Computed values

Within r2SCAN, La on Hf's site next to Nb on Hf's site in monoclinic HfO2 (space group P21/c) (charge 0) is found to have a partial charge q from Bader analysis of one O atom 3.0 Å away from the defect center, the lower in signed value of 2 types there of -1.35 e, an O QTAIM charge (single atom, 3.0 Å from the defect centre, higher-valued of 2 site types there) of -1.26 e, a Bader effective charge of an individual O atom at a distance of 3.4 Å from the defect center of -1.35 e, a Bader effective charge of an individual O atom at a distance of 3.8 Å from the defect center of -1.33 e, a Bader effective charge of an individual O atom at a distance of 3.9 Å from the defect center of -1.34 e and a Bader effective charge of an individual O atom at a distance of 4.0 Å from the defect center of -1.31 e.